Calculated properties

r2SCAN run on Ba2HfSnO6 [P4/mmm], (201) face (remark: may be polar) finished: surface energy = 1.4 J/m2
r2SCAN+rVV10 run on Cs2NaCaH5 [I4mm], (213) face finished: surface energy = 0.3 J/m2
r2SCAN+rVV10 run on ordered GaSe0.5S0.5 [R3m], (0001) face finished: surface energy = 0.1 J/m2
PBEsol run on LiPt2Be [Fm-3m], (100) surface finished: surface energy = 1.9 J/m2
r2SCAN run on Be11NiSe12 [Fdd2], (001) surface (remark: perhaps lowered by a distortion) finished: surface energy = 0.1 J/m2
r2SCAN run on VMnFeSi [F-43m], (100) surface, no spin finished: surface energy = 3.9 J/m2
r2SCAN run on CsTa13GaBi4 [P2/m], (001) face finished: surface energy = 0.2 J/m2
r2SCAN run on B7C4N7 [Cc], (110) face finished: surface energy = 1.1 J/m2
r2SCAN+rVV10 run on Mg4Ge2Te3 [P63/mmc], (11-23) face (remark: perhaps lowered by a distortion) finished: surface energy = 0.6 J/m2
r2SCAN run on LiBaPd [Pnma], (102) face finished: surface energy = 0.5 J/m2
r2SCAN run on K2Sn2O3 [P42/nnm], (001) face finished: surface energy = 0.5 J/m2
r2SCAN run on Cs4Li4Cu2Ga2Se5S3 [C2], (42-3) face (remark: may be polar) finished: surface energy = 0.3 J/m2